Computed values

compound & symmetry & case & theory & remark & result \\
\hline
InGaZnO$_4$ & P2/m, #10 & oxygen vacancy next to an oxygen vacancy (V$_{\mathrm{O}}$–V$_{\mathrm{O}}$), ordered-cation model, O site with local environment In×3, Zn×1, mean 2.12 Å, and O site with local environment In×3, Zn×1, mean 2.12 Å, N↑ − N↓ equivalent to 1 μB at q = +1 and 0 μB at q = 0, q = 0 not in its lowest-energy configuration but a metastable one & HSE06 & one charge is never the lowest (negative U); such values missed their lab check & relaxation energy (charge +1, from the geometry of charge 0) 1.14 eV; Huang Rhys factor (charge +1, from the geometry of charge 0) 63; effective phonon energy (charge +1, along the +1/0 configuration coordinate) 15 meV; effective phonon energy (charge 0, along the +1/0 configuration coordinate) 14 meV; emission width at 0 K (hole capture at charge 0) 0.39 eV \\
low quartz (SiO$_2$) & - & oxygen vacancy next to carbon incorporated on the silicon sublattice (V$_{\mathrm{O}}$–C$_{\mathrm{Si}}$), charge +1, spin 1/2, about C1 symmetry, nucleus: Si with 3 O at 1.62 Å, with the most spin & PBEsol on HSE06 geometries & this charge is never the stable one & net spin on the atom (in its Voronoi cell) 0.670 electrons \\
MeCHO adsorbed on Ru(0001), with a full layer of H in fcc hollows & - & coverage 0.99 per nm², reacted: C2H5O (with H from the surface, on Ru) & r2SCAN+rVV10 & not checked against measurements; other products may be lower & reactive adsorption energy from the gas (negative if exothermic) -1.09 eV \\
Σ11 (7 7 10)/(1 1 14)[1-10] asymmetric tilt grain boundary in bcc Mo & - & - & r²SCAN & - & radius of the largest interstitial hole, to the nearest nucleus 2.22 Å \\